DFT results

[DFT-r2SCAN] BaO8P2Si [C2/m, #12]: lattice parameter a = 7.903 angstrom, cell parameter along the b axis = 4.974 angstrom, cell length c = 7.658 angstrom
[DFT-r2SCAN] strontium tin oxide (SrSnO3) [R-3c, #167], Pb_{Sn}, 1 in 8: lattice parameter a = 5.773 angstrom, cell length c = 13.97 angstrom, mean dopant-site bond length (CN = 6) = 2.146 angstrom, relative change in mean atomic volume = 1.338 %
[DFT-r2SCAN] InP [P63/mmc]: lattice parameter a = 3.855 angstrom, cell length c = 6.553 angstrom, calculated density = 5.740 g/cm³, average distance from each atom to its closest neighbor = 2.764 angstrom, average distance from In to its 6 nearest neighbors = 2.764 angstrom [lab value: InP (F-43m): density 4.787 g/cm³ (300 K)]
[DFT-r2SCAN] Pt3Sc2Sn [P-3m1, #164], Al_{Sn}, 1 in 6: lattice parameter a = 4.610 angstrom, cell length c = 11.48 angstrom, mean dopant-site bond length (CN = 14) = 2.936 angstrom, relative change in mean atomic volume = -1.119 %
[DFT-r2SCAN] AlY4Zn3 [R-3m, #166], Mg_{Zn} (site 2 of 2), 8.33% Mg: lattice parameter a = 5.077 angstrom, cell length c = 24.88 angstrom, mean dopant-site bond length (CN = 8) = 3.205 angstrom, relative change in mean atomic volume = 1.024 %
[DFT-r2SCAN] AuInPd4 [C2/m, #12]: lattice parameter a = 8.918 angstrom, cell parameter along the b axis = 3.940 angstrom, cell length c = 5.771 angstrom, calculated density = 12.73 g/cm³, average distance from each atom to its closest neighbor = 2.811 angstrom, cell angle beta (conventional cell) = 108.4 degrees
[DFT-r2SCAN] Ni4GeSi [P4mm], Fe substituting for Ni (12-fold site), 1 in 16: lattice parameter a = 3.445 angstrom, cell length c = 5.910 angstrom, mean dopant-site bond length (CN = 12) = 2.502 angstrom, relative change in mean atomic volume = 0.139 %
[DFT-r2SCAN] Ba3O9TiZr2 [P-3m1, #164]: lattice parameter a = 5.841 angstrom, cell length c = 7.161 angstrom
[DFT-r2SCAN] B20 AlPt [P213, #198], Mg_{Al}, 1 in 16: lattice parameter a = 4.888 angstrom, mean dopant-site bond length (CN = 7) = 2.674 angstrom, relative change in mean atomic volume = 0.621 %
[DFT-r2SCAN] Ca2Pt9Y [C2/m, #12], Sc_{Ca}, 1 in 6: lattice parameter a = 9.246 angstrom, cell parameter along the b axis = 5.338 angstrom, cell length c = 9.370 angstrom, mean dopant-site bond length (CN = 16) = 3.186 angstrom, relative change in mean atomic volume = -0.541 %
[DFT-r2SCAN] C2GeSi9 [Pmm2, #25], Pb_{Si} (site 2 of 9), 1 in 36: lattice parameter a = 3.617 angstrom, cell parameter along the b axis = 3.622 angstrom, cell length c = 15.39 angstrom, mean dopant-site bond length (CN = 4) = 2.514 angstrom, relative change in mean atomic volume = 1.548 %
[DFT-r2SCAN] CP3S4Y8 [R-3m, #166]: lattice parameter a = 7.835 angstrom, cell length c = 19.30 angstrom
[r2SCAN+D3(BJ)] Hf4S5Se3 [P3m1, #156], Sc_{Hf} (site 2 of 4), 1 in 12: lattice parameter a = 3.666 angstrom, cell length c = 24.06 angstrom, mean dopant-site bond length (CN = 6) = 2.630 angstrom, relative change in mean atomic volume = -0.342 %
[DFT-HSE06] galena (PbS) [Fm-3m], Se substituting for S, 3.7% Se: lattice parameter a = 5.976 angstrom, mean dopant-site bond length (CN = 6) = 3.040 angstrom, relative change in mean atomic volume = 0.380 %
[DFT-r2SCAN] Ni9SbSn2 [I4/mmm, #139]: lattice parameter a = 3.751 angstrom, cell length c = 21.42 angstrom
[DFT-PBEsol] CoGa2Mg, (010) surface slab, about 7 Å thick (on the ordered crystal's own axes): lattice parameter a = 5.093 angstrom, cell parameter along the b axis = 7.950 angstrom, average distance from each atom to its closest neighbor = 2.416 angstrom, thickness between the outermost atoms = 6.829 angstrom